Computed values

| Formula | Symmetry | System | Theory | Result |
|---|---|---|---|---|
| lanthanum cobalt germanide LaCoGe$_{2}$ | #63 | (001) facet, 6.3 Å film | HSE06 hybrid DFT | work function φ 3.90 eV |
| NbNi2 | P63/mmc | - | DFT (PBEsol) | density of states within about 0.4 eV of the Fermi energy 1.337 states/eV per atom |